Simulation summary

At the r²SCAN+rVV10//rev-vdW-DF2 level, cyclo[CH(SiH3)CHCHCHCH] adsorbed on Si/Ti-terminated C54-TiSi2(131) (axes a < b < c) (remark: the same calculation in rev-vdW-DF2 missed its lab check) shows an adsorption energy ΔE_ads (exothermic negative) of -2.48 eV and a reaction energy to form it from the gases SiH4, CH4 and H2 of 4.29 eV.
According to scalar-relativistic LDA, the Xe–Ta pair (neutral atoms, isolated) (lowest-energy electronic solution found, vs. two non-interacting atoms) (remark: not checked against measurements) has a pair potential V(r) at r = 0.4 Å of 8435.0 eV, a pair potential V(r) at r = 0.45 Å of 5824.5 eV, a pair potential V(r) at r = 0.5 Å of 4157.9 eV, a pair potential V(r) at r = 0.6 Å of 2276.0 eV, a pair potential V(r) at r = 0.7 Å of 1302.4 eV and a pair potential V(r) at r = 0.8 Å of 772.4 eV.
At the PBEsol on HSE06 geometries level, the Ru_Zn defect in B4 ZnO (charge +1, spin 5/2, about C3v symmetry, nucleus: Zn with 4 O at 1.95 to 2.02 Å, 3.29 Å from the atom with the most spin, mean of 3 alike) (remark: the isotropic part lacks core polarization) shows a ⁶⁷Zn Fermi contact parameter a of 1.34 MHz and a b(⁶⁷Zn) (hyperfine convention A∥ = a + 2b) of 0.28 MHz.
At the r²SCAN+rVV10 level, Mo(CO)6 adsorbed on a full inhibitor layer of benzaldehyde (bound by benzaldehyde → C7H5O* + ½ H2; 2.0 per nm²) on bare W(110) (1.48 nm² cell) (remark: not checked against measurements) shows a non-dissociative adsorption energy (negative if bound) of -0.68 eV.
At the r²SCAN level, titanium at the Σ11 (332)[1-10] symmetric tilt boundary of body-centered cubic Mo (solute replacing Mo at 3.8 Å from the GB plane, coverage of 1 atom per 0.93 nm²) (remark: this method missed its lab check) shows an E_seg vs. substitutional solute in bulk Mo (E_seg < 0: segregation favored) of 0.12 eV.
According to LAK ΔSCF on r²SCAN geometries, a Zn atom (neighbours O at 1.97, 1.99, 2.00 and 2.05 Å; nearest metal Zn at 2.96 Å; 3.71 Å from the defect) at an O vacancy (charge +2; the missing O was bonded to 3 In and 1 Zn; nearest metals Zn at 1.7 Å, In at 2.6 Å, In at 2.7 Å, In at 2.8 Å and Zn at 3.2 Å) in amorphous indium zinc oxide with an atomic In:Zn ratio of 1:3 (remark: not checked against measurements; a learned potential made the glass; includes a lasting rearrangement of the glass; without the cell's charged background, about 0.2 eV higher per unit of positive charge) has a Zn 2p core-level binding energy shift relative to the Zn average in the defect-free film of 0.35 eV.
According to rev-vdW-DF2, CH3CHCHN(CH3)CH3(ads) on NiSi(111) with Ni/Si termination has a shortest C-Si distance (adsorbate C, surface Si) of 1.95 Å, a shortest N-Si distance (adsorbate N, surface Si) of 2.00 Å, a C–C bond distance in the adsorbate of 1.53 Å and a longest C–N bond in the adsorbed species of 1.53 Å.
According to r²SCAN-D4//ωB97X-D3(BJ), the gas-phase dissociative ionization e⁻ + AlCl(OSiMe3) → AlCl + OSiMe3⁺ (rearranged) + 2 e⁻ (remark: not checked against measurements) has an Eth (thermochemical, 0 K) of 9.95 eV.